Calculated properties

| compound | space group | case | method | remark | result |
|---|---|---|---|---|---|
| HfSiC$_{2}$ | Pmm2, no. 25 | - | r2SCAN+rVV10 | - | theoretical density 7.749 g/cm³; average nearest-neighbor distance 1.832 Å; a-axis length 2.647 Å; length of lattice vector b 3.066 Å; c 6.090 Å; average of the 4 shortest interatomic distances from the Hf site 2.455 Å |
| L12 TaCo$_{3}$ | Pm-3m, no. 221 | +3% uniaxial strain along [111] | PET-OMAD-S (machine-learned potential) | - | ΔE vs. the undeformed cell 14.33 meV per atom; uniaxial stress (tension positive) 12.46 GPa |
| Ca$_{2}$AuCu$_{4}$As$_{3}$ | P-4m2, no. 115 | +2.4% biaxial strain in the (001) plane | r2SCAN | - | a-axis length 4.246 Å; c 10.05 Å; theoretical density 6.930 g/cm³; average nearest-neighbor distance 2.577 Å; minimum distance from Cu to its nearest neighbors 2.327 Å; maximum first-shell bond length around copper 2.523 Å |
| CsMg$_{2}$Cd$_{2}$As$_{3}$ | Pmmm, no. 47 | - | rSCAN | - | harmonic average of the effective mass of holes over crystal directions 0.333 mₑ |
| barium aluminum silicate | P-3, no. 147 | - | AK13 | - | calculated bandgap energy 7.87 eV |
| Ta$_{2}$TiMo$_{9}$ | Immm, no. 71 | - | HSEsol | - | mean atomic volume 15.5 A^3/atom |
| Ru7Pb3 | C2/m | - | PET-OMAD-S (machine-learned potential) | - | frequency of the lowest Γ-point optical mode (negative values denote imaginary frequencies) -98.93 cm^-1 |
| InSc3N4 | Imm2 | - | LDA | - | harmonic average of the effective mass of holes over crystal directions 0.476 mₑ |
| MgCo$_{4}$Zn$_{3}$ | P4/mmm, no. 123 | - | HSE06 | without LO-TO splitting | highest-frequency Γ mode without LO–TO splitting 335 cm^-1 |
| KNaMnCl$_{6}$ | C2, no. 5 | spins up-up-down | PBEsol | - | average nearest-neighbor distance 2.412 Å |
| YAu$_{2}$GaAl | P4/nmm, no. 129 | +1.6% biaxial strain in the (001) plane, other dimensions held | PBEsol | - | calculated bandgap energy 0.00 eV |
| COS | R3m | at 4.5 GPa | rVV10 | - | frequency of the lowest Γ-point optical mode (negative values denote imaginary frequencies) 169.3 cm^-1 |
| D022 zirconium trialuminide | - | - | r2SCAN | - | bulk modulus B 110 GPa |
| TaWNi12Ga2 | I4/mmm | - | r2SCAN | - | mean atomic volume 11.4 A^3/atom |
| BaCa$_{2}$Al | Cmcm, no. 63 | - | HSE06 | - | calculated bandgap energy 0.00 eV |
| GaAl$_{6}$NAs$_{6}$ | Cm, no. 8 | +2.4% uniaxial strain along [100], other dimensions held | PBEsol | - | ΔE vs. the undeformed cell 4.023 meV per atom; uniaxial stress (tension positive) 2.622 GPa |